DFT results

At the DFT-HSE06 level, CdGa4Sb4S (space group R3m, No. 160) (+1.6% uniaxial strain along [11-20]) shows a lattice constant a of 4.316 Å, a lattice constant c of 52.49 Å, a density of 5.303 g/cm³, a mean distance to the nearest neighbour of 2.580 Å, a shortest distance from Ga to its first shell of neighbours of 2.319 Å and a longest distance from Ga to its first shell of neighbours of 2.667 Å.

According to DFT-r2SCAN, Al2TiO5 (space group Pnnm) (+3% biaxial strain in the (010) plane, other dimensions held) (remark: doubtful: two programs disagree under PBEsol) has an energy relative to the unstrained cell of 21.85 meV/atom.

According to rVV10, C14H12N2S4 (space group P-1, No. 2) (at 2 GPa) has a hole mass (harmonic mean over directions) of 2.985 m_e.

According to optPBE-vdW, Hf2NbSn (space group Cmcm, No. 63) has a density of states within about 0.2 eV of the Fermi level of 0.808 states/eV per atom.

At the DFT-PBEsol level, Rb2SiSb2 (space group Ibam, No. 72) (+0.5% biaxial strain in the (010) plane) shows an energy relative to the unstrained cell of 0.264 meV/atom and a mean in-plane stress, positive in tension of 0.220 GPa.

At the rev-vdW-DF2 level, HfS2 (space group P6_3/mmc, No. 194) (on the lattice of TiS2) shows a reflectance at 589 nm of 25.84 %, a refractive index at 589 nm of 2.179, an extinction coefficient at 589 nm of 1.283, a refractive index at 193 nm of 2.778 and an extinction coefficient at 193 nm of 1.985. As measured, unstrained HfS2 (P-3m1) has a refractive index of 2.49.

At the HSE06+D3 level, C4H4Cl2HgN2O (space group P2_1/c, No. 14) (at 6 GPa) shows a lattice constant a of 9.690 Å, a lattice constant b of 3.970 Å, a lattice constant c of 15.88 Å, a density of 3.997 g/cm³, a mean distance to the nearest neighbour of 1.383 Å and a shortest distance from C to its first shell of neighbours of 1.074 Å.

According to DFT-PBEsol, CaAuZn3 (space group I4mm, No. 107) has a bulk modulus of 70 GPa.